DFT results

Compound & Space group & System & Functional & Remark & Result \\
\hline
wurtzite GaN & P63mc & Al on Ga's site next to interstitial N, charge 0, C1 symmetry & HSE06 at r2SCAN's lattice & - & bond length r(N–N) in the defect center 1.352 Å; average Al–N bond length over 4 bonds to the defect Al 1.885 Å \\
Hf-site-substituted SrHfO$_3$ in the perovskite structure (1 Ce per 8 f.u.) & - & fully optimized at 0 GPa, space group P$\bar{1}$, pseudocubic axes chosen so that a ≤ b ≤ c & r2SCAN+rVV10 & this method missed its lab check & polar soft-mode frequency ω$_{SM}$ along a 125 cm⁻¹; wavenumber of the soft transverse optical phonon polarised along b 216 cm⁻¹; frequency of the c-polarised soft phonon 138 cm⁻¹; fractional soft-mode contribution to ε$_{ion}$ along a 0.16; soft-mode fraction of the ionic dielectric tensor component ε$_{ion}$,bb 0.13; fraction of the c-axis ionic permittivity due to the soft mode 0.11 \\
hydroxylated α-cristobalite SiO$_2$(101) (single silanols, 4.9 OH/nm²) & - & reaction Si-O-H* + Ti(OMe)4 → Si-O-Ti(OMe)3* + MeOH (next cycle's ligand exchange; following O-H* + SiCl4 → O-SiCl3* + HCl and then O-SiCl3* + H2O → O-SiCl2(OH)* + HCl and then O-SiCl2(OH)* + H2O → O-SiCl(OH)2* + HCl and then O-SiCl(OH)2* + H2O → O-Si(OH)3* + HCl; the grafted Si is bonded to one O of the surface), simulation cell of area 1.63 nm² & r2SCAN+rVV10 & not checked against measurements & adsorption energy prior to reaction (negative values indicate binding) -1.27 eV; overall reaction energy ΔE (isolated reactants → isolated products) -0.60 eV; E$_{rxn}$ at the preferred site among those considered (non-interacting reactants to non-interacting products) -0.87 eV; net energy change for adsorption plus surface reaction, starting from separated reactants and excluding product desorption -1.40 eV; ΔE for desorption of the volatile product 0.80 eV \\
gaseous MoCl4(thf)2 & - & name: tetrachlorobis(tetrahydrofuran)molybdenum & ωB97X-D3(BJ) & - & Mo Hirshfeld charge 0.59 e; Hirshfeld charge q(Cl) per atom -0.29 e; Hirshfeld charge on each tetrahydrofuran ligand 0.29 e; Hirshfeld N$_α$ − N$_β$ for the Mo atom 1.59; Hirshfeld spin on each Cl 0.08; Hirshfeld spin population on each tetrahydrofuran ligand 0.03 \\
the reaction SiCl3CH3* → SiCl2CH3* + Cl* on Co(0001) & - & - & rev-vdW-DF2 & not checked against measurements & reaction energy for separately adsorbed reactants and products -1.56 eV \\
Hf(NEtMe)4 adsorbed on Si(111), with one Cl on each top Si atom & - & molecularly adsorbed at 0.65 per nm² & r2SCAN+rVV10 & not checked against measurements; the gap nearly closes, so it's sensitive to the cell and method & ΔE$_{ads}$ (negative means binding) -0.67 eV \\
amorphous In-Ga-Zn oxide (In:Ga:Zn = 1:1:4) & - & O vacancy with one H 3.6 Å away (charge 0; as H on metal; the missing O was bonded to 2 In and 2 Zn; the metals nearest to the vacant site are In at 1.9 Å, In at 2.2 Å, Zn at 2.3 Å, Zn at 2.5 Å and In at 3.5 Å) & HSE06 on r2SCAN geometries & not checked against measurements; a learned potential made the glass; it may ionize in a larger cell; this form is never the stable one in HSE06 & RMS field spread σ$_B$ of the whole In, Ga and H EPR hyperfine pattern about its center of gravity 280.6 mT; second-moment width √M$_2$ of the full In, Ga and H ESR hyperfine envelope omitting the nucleus with the largest share of M$_2$ 112.4 mT; spin delocalization (participation ratio, fraction of the ~160-atom cell) 0.051 \\
polar orthorhombic (Pca21) ZrO$_2$ & - & (101) film, biaxial strain ε = 0%, uniform switching, tetragonal pathway & HSE06 on r2SCAN+rVV10 geometries & not checked against measurements & transition-state energy for polarization switching, relative to the initial polar state 41.5 meV per formula unit \\
Ti-doped zinc-blende Zn$_{0.67}$Mg$_{0.33}$O (4.17% of cation sites) with 4.17% compensating cation vacancies & - & stress-free, Zn$_{28}$Mg$_{16}$Ti$_2$O$_{48}$ SQS supercell, one configuration & r2SCAN+rVV10 & not checked against measurements & energy above the wurtzite phase 51.4 meV per formula unit \\
amorphous Ga-Zn oxide (Ga:Zn = 5:1) & - & O atom (bonded to 3 Ga; 2.56 Å from the defect) at interstitial H (charge -1; as H on metal; nearest metals Ga at 1.7 Å, Zn at 1.7 Å, Ga at 3.0 Å, Ga at 3.1 Å and Ga at 3.2 Å) & r2SCAN meta-GGA & such values missed their lab check; a learned potential made the glass; usually not the lowest form at this charge; includes a lasting rearrangement of the glass & ¹⁷O C_Q 5.02 MHz; quadrupolar asymmetry 0.27 \\
5-layer WSe$_2$ in the AbA CaC AcA CaC AcA stacking sequence & - & stacking notation starts at the bottom, capitals mark anions & rev-vdW-DF2 & not checked against measurements; sensitive to the choice of valence shells & per-interface interlayer cohesive energy 22.95 meV/Å^2 \\
reaction Al(CH3)* → Al* + CH3* on Al/Ir-terminated IrAl(110) precovered with 9.8 Al per nm² & - & A = 1.02 nm² & optB88-vdW//rev-vdW-DF2 & the same calculation in rev-vdW-DF2 missed its lab check on clean surfaces' barriers; the search may have missed a lower arrangement of the layer & activation barrier for the back reaction starting from separately adsorbed products 0.74 eV; change in apparent activation energy relative to the clean surface, both measured from the gas phase -0.16 eV \\